DFT results

r²SCAN+rVV10 gives Ti-substituted Pca2₁ ZrO₂, 12.5% of cation sites (clamped to the polar phase's (001) plane at +2% biaxial strain, in its own lowest orientation, one quasi-random Zr28Ti4O64 cell) a CN_eff(Ti) of 5.5, a mean bond length around Ti of 1.974 angstrom, a CN_eff(Zr) of 6.4, a mean bond length around Zr of 2.136 angstrom, a CN_eff(O) of 3.1 and a mean bond length around O of 2.111 angstrom.